{"compound": "a-InGaZnO4 at a low density of 4.75 g/cm³", "system": "O atom (of a hydroxyl; neighbours Zn at 1.90 Å (which has 4 O), In at 2.15 Å (5 O); H at 0.989 Å; 0.99 Å from the defect) at interstitial H (charge -1; as a hydroxyl; nearest metals Zn at 2.6 Å, In at 2.8 Å, In at 2.8 Å, Zn at 2.9 Å and Zn at 3.1 Å)", "method": "r2SCAN ΔSCF", "remark": "a learned potential made the glass; it may ionize in a larger cell; metals trap two of the electrons, and in HSE06 such forms are almost never as stable as charge +1; without the cell's charged background, about 0.2 eV higher per unit of positive charge", "core-level O 1s binding-energy shift (relative to its element's mean in the defect-free film) [eV]": 0.07}